Relaxed structures from a DFT study of these cases:
- bulk wurtzite Al0.67Sc0.33N; ordered alloy with zigzag chains of the rarer cation, stress-free
- bulk hcp Ru; stress-free
- a shorted capacitor of wurtzite Al0.67Sc0.33N (0001) between Ru(0001) electrodes; 8 cation planes thick, ordered alloy with zigzag chains of the rarer cation, hcp Ru strained to fit the film, abrupt single-domain model

They can include metastable forms, forms that only their symmetry keeps from distorting, and reference structures, such as a clean host or a free molecule. Many lattices were held, and may come from another functional. Learned potentials proposed many of the starting structures, and made any amorphous part.

A periodic stack of film and electrode (48 Al, 78 N, 78 Ru and 24 Sc atoms), relaxed in r2SCAN+rVV10 with its third lattice vector free:
228
Lattice="0 9.8101 0 -8.4546 4.9051 0 0.082 -3.3207 33.558" pbc="T T T"
Al -8.429 11.449 0.024
Al -5.67 13.062 0.009
N -2.706 1.826 1.796
N -5.519 6.676 1.775
N -8.321 7.926 1.793
N -2.766 8.005 1.82
N -5.549 3.129 1.885
N -8.374 11.569 1.902
N -2.936 4.91 2.028
N -0.202 -0.037 2.068
N -5.792 9.792 2.071
Sc -0.838 4.848 2.342
Sc -6.549 4.903 2.338
Sc -3.688 9.825 2.327
Al -0.957 1.657 2.468
Al -3.762 3.241 2.453
Al -3.772 6.566 2.459
Al -6.566 8.091 2.451
Al -0.988 8.089 2.472
Al -6.59 11.486 2.482
N -1.035 1.772 4.333
N -3.837 3.119 4.329
N -3.862 6.671 4.329
N -6.668 7.989 4.32
N -1.053 7.994 4.344
N -6.66 11.577 4.354
N -6.444 4.889 4.491
N -0.778 4.873 4.493
N -3.606 9.804 4.482
Sc -0.078 -0.027 4.839
Sc -2.865 4.897 4.846
Sc -5.696 9.785 4.829
Al -2.811 1.669 4.944
Al -5.623 3.22 4.933
Al -5.634 6.553 4.947
Al 0.008 6.557 4.937
Al -8.44 8.107 4.948
Al -2.826 8.12 4.944
N -2.739 1.764 6.818
N -5.553 3.118 6.814
N -5.56 6.658 6.82
N -8.371 8.012 6.821
N -2.751 8.022 6.821
N -8.378 11.566 6.819
N -0.154 -0.02 6.992
N -2.958 4.894 6.994
N -5.78 9.79 6.988
Al -0.958 1.66 7.422
Al -3.774 3.216 7.421
Sc -6.527 4.884 7.362
Sc -0.879 4.884 7.37
Al -3.779 6.566 7.425
Al -6.59 8.113 7.424
Al -0.963 8.112 7.418
Sc -3.704 9.801 7.37
Al -6.59 11.472 7.413
N -1.034 1.761 9.298
N -3.85 3.114 9.297
N -3.859 6.667 9.3
N -6.671 8.015 9.299
N -1.036 8.012 9.296
N -6.664 11.57 9.294
N -6.444 4.884 9.521
N -0.81 4.885 9.528
N -3.624 9.8 9.53
Sc -0.085 -0.018 9.853
Al -2.805 1.684 9.926
Al -5.622 3.197 9.921
Al 0.009 3.193 9.923
Sc -2.909 4.891 9.862
Al -5.634 6.576 9.922
Al 0.013 6.578 9.91
Al -2.812 8.102 9.914
Sc -5.722 9.79 9.86
N -2.716 1.797 11.801
N -5.531 3.088 11.798
N -5.556 6.681 11.794
N -8.361 7.991 11.795
N -2.728 7.993 11.783
N -8.353 11.587 11.781
N -0.159 -0.017 12.003
N -2.994 4.893 12.022
N -5.79 9.784 12.017
Sc -6.501 4.881 12.29
Sc -0.873 4.884 12.265
Sc -3.67 9.802 12.267
Al -0.953 1.671 12.443
Al -3.792 6.585 12.426
Al -6.603 8.098 12.441
Al -0.958 8.101 12.402
Al -6.589 11.479 12.418
Al -3.774 3.201 12.46
N -1.015 1.764 14.331
N -3.878 6.71 14.305
N -6.681 7.999 14.33
N -1.033 7.984 14.269
N -6.658 11.581 14.293
N -3.841 3.1 14.366
N -6.409 4.875 14.411
N -0.789 4.879 14.36
N -3.565 9.817 14.372
Sc -5.642 9.791 14.723
Sc -0.036 -0.052 14.765
Sc -2.857 4.933 14.759
Al 0.002 6.524 14.846
Al -2.789 1.633 14.944
Al -5.646 3.221 14.93
Al -0.016 3.248 14.924
Al -5.653 6.535 14.927
Al -2.809 8.158 14.866
N -2.755 8.093 16.739
N -8.402 11.492 16.709
N -5.614 3.112 16.845
N 0.017 3.191 16.828
N -5.637 6.616 16.836
N -5.714 9.791 16.826
N -0.14 -0.122 16.882
N -2.715 1.722 16.87
N -2.987 4.99 16.874
Al -3.76 3.276 17.258
Al -3.812 6.658 17.347
Al -0.98 8.023 17.317
Al -6.604 8.183 17.283
Al -6.625 11.376 17.291
Al -0.867 1.592 17.354
Sc -6.593 4.853 17.54
Sc -3.733 9.77 17.531
Sc -0.991 4.969 17.56
N -3.748 3.391 19.107
N -1.338 6.941 19.064
N -4 7.611 19.106
N -0.174 1.45 19.192
N -6.604 8.309 19.181
N -7.094 11.089 19.163
Ru -0.289 5.727 20.306
Ru -2.883 6.469 20.309
Ru -8.138 7.951 20.347
Ru -1.655 1.101 20.414
Ru -4.105 1.953 20.44
Ru -6.768 2.755 20.396
Ru -2.314 3.815 20.443
Ru -4.836 4.48 20.402
Ru -7.421 5.246 20.386
Ru -5.477 7.184 20.368
Ru -0.934 8.352 20.428
Ru -3.54 9.142 20.391
Ru -6.126 9.848 20.371
Ru -2.041 -0.347 22.497
Ru -0.083 1.552 22.534
Ru -2.663 2.285 22.532
Ru -5.283 3.047 22.52
Ru -7.856 3.819 22.496
Ru -0.686 4.204 22.485
Ru -3.32 4.964 22.505
Ru -5.947 5.697 22.513
Ru -1.379 6.809 22.512
Ru -3.964 7.567 22.525
Ru -6.597 8.323 22.504
Ru -4.634 10.181 22.518
Ru -7.225 10.976 22.517
Ru -1.584 1.155 24.619
Ru -4.191 1.909 24.612
Ru -6.802 2.681 24.627
Ru -2.23 3.821 24.625
Ru -4.845 4.569 24.606
Ru -7.449 5.319 24.623
Ru -0.295 5.706 24.626
Ru -2.886 6.458 24.614
Ru -5.493 7.215 24.625
Ru -8.097 7.962 24.641
Ru -3.545 9.093 24.646
Ru -6.156 9.845 24.63
Ru -0.943 -1.478 24.679
Ru -3.321 4.94 26.739
Ru -2.043 -0.335 26.757
Ru -4.64 0.392 26.761
Ru -0.088 1.553 26.787
Ru -2.674 2.294 26.758
Ru -5.29 3.049 26.752
Ru -7.871 3.817 26.763
Ru -0.717 4.188 26.756
Ru -5.95 5.705 26.756
Ru -1.363 6.813 26.779
Ru -3.994 7.569 26.777
Ru -6.584 8.331 26.794
Ru -7.223 10.964 26.784
Ru -4.197 1.9 28.849
Ru -4.848 4.578 28.829
Ru -0.935 -1.466 28.867
Ru -3.549 -0.732 28.898
Ru -1.6 1.173 28.906
Ru -6.812 2.68 28.891
Ru -2.215 3.84 28.858
Ru -7.48 5.336 28.903
Ru -0.262 5.707 28.929
Ru -2.889 6.46 28.872
Ru -5.505 7.212 28.909
Ru -8.097 7.963 28.933
Ru -6.139 9.838 28.921
Ru -5.216 3.059 30.816
Ru -3.357 4.934 30.841
Ru -2.021 -0.398 30.92
Ru -4.518 0.344 30.948
Ru -2.749 2.414 30.854
Ru -5.992 5.586 30.887
Ru -1.352 6.907 30.902
Ru -7.082 1.211 31.016
Ru -0.204 1.575 31.033
Ru -7.874 3.839 30.984
Ru -0.752 4.264 30.972
Ru -3.952 7.484 30.974
Ru -6.582 8.322 30.999
N -0.998 -1.536 32.727
N -3.785 3.362 32.67
N -6.588 4.646 32.768
N -3.815 -0.126 32.94
N -0.987 4.605 33.005
N -6.579 8.276 33.058
N -0.615 1.543 33.236
N -6.474 1.551 33.222
N -3.564 6.521 33.207
Sc -2.727 1.579 33.42
Al -2.773 -1.613 33.487
Al -5.582 3.198 33.475
Al -8.346 4.775 33.494
Al -2.766 4.808 33.51
Sc -0.079 6.436 33.461
Sc -5.646 6.496 33.458

A periodic stack of film and electrode (48 Al, 78 N, 78 Ru and 24 Sc atoms), relaxed in r2SCAN+rVV10 with its third lattice vector free:
228
Lattice="0 9.8101 0 -8.4546 4.9051 0 -2.3296 1.4936 33.6154" pbc="T T T"
Al -2.974 1.744 0.028
N -0.813 4.905 0.026
N -3.638 9.82 0.011
Al -0.048 6.527 0.143
N -5.486 6.812 1.778
N -8.315 7.929 1.827
N -2.695 7.96 1.836
N -5.527 12.893 1.845
N -2.726 1.869 1.875
N -5.856 9.838 1.933
N -8.348 11.655 1.942
N -0.194 9.801 2
N -3.014 4.926 2.058
Sc -6.505 4.964 2.207
Sc -3.727 9.816 2.211
Sc -0.895 4.865 2.256
Al -6.57 8.162 2.435
Al -0.959 1.664 2.452
Al -3.782 3.262 2.485
Al -3.772 6.598 2.471
Al -0.966 8.152 2.495
Al -6.575 11.494 2.477
N -1.02 1.789 4.33
N -3.849 6.714 4.345
N -6.653 8.051 4.319
N -3.844 3.147 4.359
N -1.03 8.052 4.364
N -6.647 11.599 4.353
N -6.423 4.929 4.51
N -0.792 4.911 4.535
N -3.621 9.828 4.519
Sc -2.873 4.93 4.808
Sc -5.686 9.822 4.843
Sc -8.496 14.732 4.817
Al -2.806 1.688 4.908
Al -5.626 6.601 4.916
Al -8.434 8.144 4.909
Al -2.814 8.162 4.925
Al -8.44 11.495 4.908
Al -5.625 13.064 4.92
N -2.721 1.8 6.801
N -5.545 6.707 6.804
N -8.355 8.036 6.798
N -2.73 8.051 6.812
N -8.363 11.606 6.802
N -5.547 12.954 6.81
N -2.958 4.926 7.011
N -5.778 9.827 7.019
N -8.59 14.73 7.01
Sc -6.502 4.926 7.289
Sc -0.867 4.916 7.269
Sc -3.685 9.833 7.289
Al -0.946 1.696 7.385
Al -3.765 3.242 7.381
Al -3.768 6.606 7.387
Al -6.585 8.143 7.393
Al -0.948 8.144 7.383
Al -6.588 11.511 7.388
N -1.023 1.797 9.272
N -3.842 3.14 9.271
N -3.846 6.706 9.274
N -6.663 8.044 9.275
N -1.026 8.044 9.272
N -6.663 11.61 9.273
N -6.427 4.924 9.487
N -0.792 4.918 9.479
N -3.615 9.83 9.481
Sc -2.882 4.924 9.746
Sc -5.706 9.827 9.754
Sc -8.518 14.73 9.755
Al -2.8 1.7 9.854
Al -5.62 6.609 9.861
Al -8.437 8.141 9.858
Al -2.804 8.147 9.853
Al -8.441 11.507 9.853
Al -5.62 13.048 9.853
N -2.72 1.8 11.735
N -5.544 6.715 11.742
N -8.355 8.038 11.741
N -2.727 8.049 11.735
N -8.362 11.609 11.735
N -5.542 12.943 11.735
N -2.962 4.927 11.964
N -5.785 9.825 11.969
N -8.589 14.73 11.967
Sc -6.486 4.924 12.21
Sc -0.857 4.917 12.209
Sc -3.687 9.83 12.217
Al -0.95 1.706 12.33
Al -3.769 3.23 12.318
Al -3.772 6.62 12.328
Al -6.589 8.139 12.347
Al -0.955 8.135 12.322
Al -6.591 11.514 12.329
N -1.032 1.815 14.214
N -3.852 3.119 14.196
N -3.857 6.733 14.212
N -6.669 8.033 14.242
N -1.042 8.023 14.201
N -6.675 11.626 14.212
N -6.393 4.932 14.417
N -9.225 9.813 14.412
N -3.616 9.835 14.412
Sc -2.886 4.923 14.601
Sc -8.509 14.726 14.612
Sc -5.712 9.837 14.668
Al -2.805 1.7 14.8
Al -5.611 6.609 14.826
Al -8.442 8.137 14.827
Al -2.808 8.159 14.804
Al -8.449 11.504 14.801
Al -5.615 13.05 14.795
N -2.73 1.814 16.694
N -2.996 4.925 16.713
N -2.739 8.068 16.695
N -8.391 11.602 16.691
N -5.546 12.928 16.688
N -8.595 14.726 16.718
N -5.534 6.725 16.757
N -8.37 8.021 16.756
N -5.829 9.832 16.857
Sc -6.536 4.903 17.16
Sc -9.406 9.82 17.167
Sc -3.733 9.854 17.2
Al -3.757 3.285 17.274
Al -9.395 6.531 17.279
Al -3.727 6.579 17.271
Al -6.585 8.174 17.308
Al -6.613 11.493 17.294
Al -9.394 13.095 17.261
Ru -6.086 9.746 19.635
Ru -5.439 7.012 19.676
Ru -8.099 7.819 19.692
Ru -1.568 1.007 19.81
Ru -2.244 3.645 19.798
Ru -4.782 4.397 19.791
Ru -7.437 5.15 19.812
Ru -2.839 6.293 19.804
Ru -3.461 8.935 19.815
Ru -8.73 10.489 19.821
Ru -4.155 11.633 19.807
Ru -6.775 12.381 19.797
Ru -9.372 13.102 19.862
Ru -5.917 5.564 21.821
Ru -6.546 8.194 21.753
Ru -9.129 8.954 21.829
Ru -4.6 10.057 21.818
Ru -7.175 10.834 21.849
Ru -2.643 2.145 21.855
Ru -3.291 4.797 21.852
Ru -8.505 6.326 21.857
Ru -3.964 7.419 21.852
Ru -1.995 9.316 21.925
Ru -9.8 11.59 21.905
Ru -5.252 12.722 21.855
Ru -7.845 13.48 21.917
Ru -6.119 9.687 23.946
Ru -2.207 3.671 23.963
Ru -4.807 4.435 23.96
Ru -7.405 5.197 23.982
Ru -10.004 5.941 23.969
Ru -2.882 6.313 23.988
Ru -5.475 7.074 23.954
Ru -8.048 7.829 23.955
Ru -3.518 8.952 23.96
Ru -8.708 10.452 23.971
Ru -4.161 11.604 23.964
Ru -6.756 12.338 23.972
Ru -9.357 13.102 23.997
Ru -2.64 2.154 26.111
Ru -5.905 5.563 26.138
Ru -8.475 6.324 26.11
Ru -3.974 7.435 26.107
Ru -6.558 8.169 26.138
Ru -9.129 8.944 26.105
Ru -1.99 9.328 26.098
Ru -4.605 10.09 26.05
Ru -7.204 10.809 26.103
Ru -9.802 11.572 26.076
Ru -5.236 12.73 26.114
Ru -7.838 13.491 26.094
Ru -3.301 4.801 26.15
Ru -3.512 8.983 28.148
Ru -2.159 3.681 28.214
Ru -4.832 4.447 28.243
Ru -9.961 5.917 28.199
Ru -2.872 6.33 28.195
Ru -6.124 9.667 28.194
Ru -8.736 10.434 28.244
Ru -4.186 11.6 28.199
Ru -6.759 12.332 28.155
Ru -9.371 13.061 28.196
Ru -7.386 5.211 28.308
Ru -5.497 7.038 28.315
Ru -8.076 7.83 28.342
Ru -2.721 2.239 30.239
Ru -4.579 10.04 30.208
Ru -3.296 4.75 30.339
Ru -3.918 7.546 30.329
Ru -7.186 10.714 30.252
Ru -9.813 11.587 30.322
Ru -7.862 13.421 30.262
Ru -10.452 14.207 30.322
Ru -8.426 6.35 30.415
Ru -5.195 12.705 30.355
Ru -9.112 9.098 30.516
Ru -6.563 8.248 30.584
Ru -6.112 5.431 30.737
N -4.389 6.029 31.348
N -10.045 6.017 31.376
N -6.8 12.156 31.38
N -3.551 9.132 31.62
N -9.286 13.075 31.608
N -3.646 3.278 31.683
N -6.281 8.27 32.728
N -9.1 9.463 32.709
N -6.239 4.721 32.881
N -3.491 3.344 33.029
N -3.474 9.375 32.96
N -9.125 13.183 32.966
Sc -7.976 11.265 33.3
Sc -5.202 6.482 33.41
Sc -2.335 11.304 33.418
Al -7.999 8.116 33.497
Al -7.946 4.819 33.606
N -8.777 6.451 33.61
Al -5.277 9.62 33.605
Al -10.753 9.684 33.594
